Compound	Space group	System	Method	True compressive stress at 0.8% compression [GPa]	True compressive stress at 2% compression [GPa]	True compressive stress at 4% compression [GPa]	True compressive stress at 6% compression [GPa]	True compressive stress at 8% compression [GPa]	True compressive stress at 10% compression [GPa]
ZrN	Fm-3m	in compression along [110], other stresses relaxed	DFT-r2SCAN	2.88	7.37	15.5	24.9	35.2	45.9